[hybrid DFT (HSE06)] 4H-carborundum, C–O defect pair (C_i–O_i), 4H polytype, charge -1, spin 1/2, about Cs symmetry, nucleus: Si with 4 C at 1.76 to 1.89 Å, 1.76 Å from the atom with the most spin (remark: the isotropic part lacks core polarization): ²⁹Si principal hyperfine coupling constant (smallest in magnitude) = 29.7 MHz, ²⁹Si hyperfine parameter A2 (principal values ordered by magnitude) = 29.8 MHz, ²⁹Si HF tensor principal value Aii (largest in magnitude) = 32.0 MHz